First-principles data

otherwise H-covered Si(110), loss peak (mostly the Ge-H stretch of GeH bonded to Ge and two Si) in the infrared difference spectrum (after less before, reacting groups only, field normal to the surface, 20 cm-1 line width) of the step Cl* + H* → HCl(g) (at two bonded surface atoms (Ge-Cl and Ge-H)), 1.3 nm² cell | r2SCAN+rVV10 (remark: the product may have lower forms) | ω_harm 2077 1/cm
amorphous Si3N4 with 4.3 NH2 and 4.3 NH per nm², band of the wag of NH2 bonded to Si (one mode per cell), 1.2 nm² cell | r2SCAN+rVV10 (remark: such values missed their lab check in r2SCAN+rVV10; one small patch, and a learned potential made the glass; less sure, as it couples to atoms that were held) | ω_harm 672 1/cm
α-cristobalite SiO2(101) with 4.9 single silanols per nm², gain peak (mostly the symmetric C-H stretch of CH2 bonded to two C) in the infrared difference spectrum (after less before, reacting groups only, field normal to the surface, 20 cm-1 line width) of the step O-H* + Ru(EtCp)(dmpd) → O-Ru(EtCp)* + Hdmpd (dmpd = 2,4-dimethylpentadienyl), 1.6 nm² cell | r2SCAN+rVV10 (remark: such values missed their lab check in r2SCAN+rVV10; the product may have lower forms) | ω_harm 2983 1/cm
α-Al2O3 (R-3c), hydrogen-oxygen pair (H_i–O_i), charge +1, C1 symmetry, local vibrational mode: the 3rd highest of 4, a bend or wag of H across its bond to O | r2SCAN | harmonic vibrational wavenumber 1219 1/cm | harmonic vibrational frequency (80-site supercell, single k-point) 1220 1/cm | harmonic LVM frequency ω after D-for-H substitution at the defect 920 1/cm | ω_harm (¹⁶O→¹⁸O, one O at 1.05 Å from defect H) 1216 1/cm
m-HfO2, nitrogen-strontium pair (N_O–Sr_Hf), charge +2, at a 3-fold site of O, C1 symmetry, local vibrational mode: the highest of 2, mainly a stretch of O-N | RPBE at r2SCAN's lattice (remark: its lab check passed, but had no case like this) | harmonic vibrational frequency (96-site supercell, single k-point) 1110 1/cm
4H-SiC (P63mc), interstitial F next to interstitial O, 4H polytype, charge -1, Cs symmetry, local vibrational mode: the only one, an asymmetric C-O-Si stretch | r2SCAN | harmonic vibrational wavenumber 1172 1/cm | ω_harm (¹⁶O→¹⁸O at defect O) 1136 1/cm | harmonic vibrational frequency with carbon-13 substituted for carbon-12 at a neighbouring site 1.43 Å from the defect's oxygen atom 1157 1/cm
α-GaN, iron-silicon pair (Fe_Ga–Si_Ga), charge +1, C1 symmetry, local vibrational mode: the highest of 7, mainly a stretch of N-Si | RPBE at r2SCAN's lattice (remark: may lie within the host's longitudinal optical band) | harmonic vibrational wavenumber 779 1/cm
monoclinic HfO4Zr (Pc), carbon-carbon pair (C_O–C_O), polar orthorhombic phase, Hf and Zr in alternate (001) planes, charge 0, at a 4-fold site of O, C1 symmetry, local vibrational mode: the only one, mainly a stretch of C-C | HSE06 at r2SCAN's lattice (remark: its lab check passed, but had no case like this) | harmonic vibrational wavenumber 1437 1/cm